Calculated properties

Fe$_7$Ca$_2$O$_{11}$ [C2/m] | r2SCAN meta-GGA | shear modulus: 78 GPa | Young's modulus: 205 GPa
ZnMg$_2$P$_2$ [P3m1] | r2SCAN meta-GGA | shear modulus: 34 GPa | Young's modulus: 89 GPa
Rb$_6$O$_2$Te [Fm$\bar{3}$m] | r2SCAN meta-GGA | shear modulus: 10 GPa | Young's modulus: 24 GPa
Sr3Al2N4 [Pnna] | r2SCAN meta-GGA | shear modulus: 49 GPa | Young's modulus: 126 GPa
Ni5Al3 [Cmmm] | r2SCAN meta-GGA | shear modulus: 86 GPa | Young's modulus: 223 GPa [experiment: Young's modulus = 196 GPa]
VTi$_2$O$_4$ [C2/c] | r2SCAN+U | shear modulus: 53 GPa | Young's modulus: 144 GPa
Hf7ZrO16 [P-1] | r2SCAN meta-GGA | shear modulus: 101.8 GPa | Young's modulus: 262 GPa
antiperovskite Li3OBr [Pm-3m] | r2SCAN meta-GGA | shear modulus: 40 GPa | Young's modulus: 96 GPa